DFT results

1. In5GaN6 (indium gallium nitride) [No. 156], substitutional O on the N site (site 6 of 6), 16.7% O: GGA-PBE computed occupied-unoccupied gap 0.000 eV
2. ordered Sb2Se0.5Te2.5 [No. 2]: HSE06@PBE (remark: doubtful: the step to a band edge, which was taken from another method's bands, may not hold here) computed occupied-unoccupied gap 0.000 eV